Al (111) (Fm-3m)/ScPO4 (110) (I41/amd) stack
functional: r²SCAN+rVV10
remark: this method failed a lab check: work of separation
work of separation: 0.756 J/m^2

MgO (100) (Fm-3m)/Cs2O (0001) (R-3m) stack, lattice match 2
functional: r²SCAN+rVV10
work of separation: 0.259 J/m^2
shortest interfacial contact distance: 3.60 Å
interface dipole potential step ΔV: 0.199 eV

GaSb (111)A (F-43m)/Bi2Se3 (0001) (R-3m) stack
functional: r²SCAN+rVV10
work of separation: 0.495 J/m^2
shortest interfacial contact distance: 2.62 Å
interface dipole potential step ΔV: -0.679 eV

ordered Hf0.2Ti0.8C (I4/mmm)
functional: r2SCAN
E_form: -1.0 eV per atom

NbAu2 (11-20) (P6/mmm)/Mg3NF3 (100) (Pm-3m) stack
functional: r²SCAN+rVV10
remark: this method failed a lab check: work of separation
work of separation: 1.50 J/m^2

TiW (100) (Fd-3m) [bcc (100)]/SnO2 (100) (P42/mnm) stack
functional: r²SCAN+rVV10
remark: this method failed a lab check: work of separation
work of separation: 4.33 J/m^2

GaN (10-10) (P63mc)/CaSnO3 (01-12) (R-3)
functional: r²SCAN+rVV10 with HSE06 band edges
valence band discontinuity ΔE_v (positive if higher in GaN): 1.90 eV
conduction band discontinuity ΔE_c (positive if higher in GaN): 0.293 eV

SiC2N4 (110) (Pn-3m)/AlAs (110) (F-43m)
functional: r²SCAN+rVV10 with HSE06 band edges
valence band discontinuity ΔE_v (positive if higher in SiC2N4): -1.70 eV
conduction band discontinuity ΔE_c (positive if higher in SiC2N4): 1.88 eV

Cs2O (0001) (R-3m)/LiH (100) (Fm-3m)
functional: r²SCAN+rVV10 with HSE06 band edges
valence band discontinuity ΔE_v (positive if higher in Cs2O): 2.86 eV
conduction band discontinuity ΔE_c (positive if higher in Cs2O): 1.16 eV

Hf1 Li2 O4 Sr1 (I-42m)
functional: r2SCAN
modulus of rigidity: 35 GPa
tensile modulus: 91 GPa

BaSiF6 (10-10) (R-3m)/Bi12SiO20 (100) (I23)
functional: r²SCAN+rVV10 with HSE06 band edges
valence band discontinuity ΔE_v (positive if higher in BaSiF6): -3.58 eV
conduction band discontinuity ΔE_c (positive if higher in BaSiF6): 3.37 eV

Zn4TeS3 (I-42m), start: r²SCAN
functional: G₀W₀@r²SCAN
minimum direct G0W0 band gap (r2SCAN starting point): 2.99 eV
offset of the smallest direct gap above the band gap in G0W0 starting from r2SCAN: 0.00 eV

film of YPt3 (100) (Pm-3m) on NaBr (100) (Fm-3m)
functional: r²SCAN+rVV10 with HSE06 band edges
remark: this method failed a lab check: a barrier's change between two metals on one substrate
Schottky barrier Φ_n: 1.62 eV
Schottky barrier Φ_p: 3.72 eV

PbGeO3–NaSbO3 heterointerface on a (001) NaSbO3 substrate
functional: a dielectric-dependent hybrid + spin-orbit coupling
valence band discontinuity ΔE_v (positive if higher in PbGeO3): 1.77 eV
calculated band gap of PbGeO3: 0.827 eV
calculated band gap of NaSbO3: 3.82 eV

Pnma Ir2Si(100) on Fm-3m BaO(100)
functional: r²SCAN+rVV10
shortest interfacial contact distance: 2.18 Å
interface dipole potential step ΔV: 2.72 eV

ScSb (100) (Fm-3m)/InGaP2 (100) (P-4m2) [zincblende (110)] stack
functional: r²SCAN+rVV10
remark: this method failed a lab check: work of separation
work of separation: 0.659 J/m^2

YN (100) (Fm-3m)/Ho2O3 (100) (Ia-3)
functional: r²SCAN+rVV10 with HSE06 band edges
remark: 4f levels left out
valence band discontinuity ΔE_v (positive if higher in YN): 2.93 eV
conduction band discontinuity ΔE_c (positive if higher in YN): -1.55 eV

Ge–MgS heterointerface on a (110) GaAs substrate
functional: HSE06 + spin-orbit coupling
valence band discontinuity ΔE_v (positive if higher in Ge): 3.32 eV
calculated band gap of Ge: 0.711 eV
calculated band gap of MgS: 4.53 eV

TaB2 (10-11) (P6/mmm)/Ga2O3 (100) (C2/m) stack
functional: r²SCAN+rVV10
remark: this method failed a lab check: work of separation
work of separation: 0.857 J/m^2

LaOCl (001) (P4/nmm)/Ge (100) (Fd-3m) stack
functional: r²SCAN+rVV10
work of separation: 0.345 J/m^2
shortest interfacial contact distance: 3.56 Å
interface dipole potential step ΔV: 0.893 eV

ZrC (100) (Fm-3m)/TlCl (100) (Pm-3m) stack
functional: r²SCAN+rVV10
remark: this method failed a lab check: work of separation
work of separation: 0.404 J/m^2

AuSn (0001) (P63/mmc)/Si3N4 (10-10) (P63/m) stack
functional: r²SCAN+rVV10
remark: this method failed a lab check: work of separation
work of separation: 1.82 J/m^2

PbTe (100) (Fm-3m)/BaSe (100) (Fm-3m) stack
functional: r²SCAN+rVV10
work of separation: 0.699 J/m^2
shortest interfacial contact distance: 3.20 Å
interface dipole potential step ΔV: 1.44 eV

KF (100) (Fm-3m)/ZnCl2 (100) (Pna21)
functional: r²SCAN+rVV10 with HSE06 band edges
valence band discontinuity ΔE_v (positive if higher in KF): -1.18 eV
conduction band discontinuity ΔE_c (positive if higher in KF): 1.65 eV